First-principles data

Task: estimate the PBEsol on HSE06 geometries result for Ni incorporated on the La sublattice (Ni_{La}) in hexagonal La2O3 (charge +1, spin 2, about Cs symmetry, nucleus: O with 5 La at 2.67 to 2.81 Å and 4 O at 2.96 to 3.03 Å, 3.34 Å from the atom with the most spin) (remark: a lower, rearranged state exists).
Answer: isotropic ¹⁷O HFCC -4.21 MHz, ¹⁷O anisotropic hfi parameter (A∥ − a)/2 -16.5 MHz, e²qQ/h for ¹⁷O -7.26 MHz and net spin within the atom's Voronoi cell 0.473 electrons

Q: What does r²SCAN give for an unsupported Ø 0.99 nm nanowire with [010] axial orientation, made of PdSi [Pnma] (wire stoichiometry Pd9Si9, 18 atoms in the 1D unit cell) (remark: not checked against measurements)?
A: The energy per atom relative to the bulk crystal at 0 K is 0.622 eV per atom and the excess energy per unit nominal surface area at 0 K is 1.67 J/m^2.

Q: What does r2SCAN+rVV10 give for polar orthorhombic (Pca21) ZrO2 with Tb on 18.8% of the cation sites and compensating vacancies on 4.69% of the O sites (stress-free, one quasi-random Zr26Tb6O61 cell) (remark: the polar phase is strongly distorted; a more distorted form of the stress-free polar phase is lower)?
A: The Tb effective coordination number is 6.4, the average bond distance of Tb to its bonded neighbors is 2.299 angstrom, the Zr effective coordination number is 6.5, the average bond distance of Zr to its bonded neighbors is 2.144 angstrom, the O effective coordination number is 3.4 and the average bond distance of O to its bonded neighbors is 2.163 angstrom.

Q: What does HSE06+D3(BJ)//r2SCAN+rVV10 give for a Nb cluster of 6 atoms on the Si(111) surface, each top Si site bearing a single CH3 (minimum-energy configuration found, non-reacted with the surface) (remark: the same calculation in r2SCAN+rVV10 missed its lab check; an atom lies within the surface; may include a change of the surface itself; includes the cost of raising sunken adatoms to the surface; rests on an intact structure that is metastable against reacting with the surface)?
A: The Eb/n relative to isolated adatoms (positive = attractive) is 0.78 eV.